Simulation summary

Formula	Symmetry	System	Theory	Remark	Result
α-bismuth	-	-	PBEsol+D3(BJ)	doubtful	density of states within about 0.4 eV of the Fermi level 0.248 states/eV per atom
tetragonal gallium aluminum arsenide Ga4AlAs5(100) surface	No. 82	film 18.0 angstroms in thickness	DFT (PBEsol)	-	electron affinity 4.04 eV
hexagonal indium gallium nitride InGa2N3	No. 186	Mn replacing Ga (site 1 of 2), on 1 of 12 sublattice sites	revPBE	doubtful: the moment doesn't fit the electron count, so bands are partly filled on this k-mesh	net spin moment of the cell 3.876 μB; largest spin moment on one atom 3.602 μB
orthorhombic chromium trioxide	No. 40	neutral Cr monovacancy, 32-atom simulation cell, O-rich chemical potentials	r2SCAN+rVV10	-	formation energy 2.55 eV